Simulation summary

r²SCAN predicts that the hexagonal Ta₂V₃Os (101̄0) surface [P6₃/mmc, no. 194] has a work function φ of 4.31 eV.

band alignment in G0W0 (on r2SCAN's bands) predicts that the tetragonal Ba₂InO₃F (001) surface [P4/nmm, no. 129] has an ionization energy (G0W0) of 4.70 eV and a depth of the G0W0 conduction band minimum below the vacuum level at the most stable surface of 0.38 eV.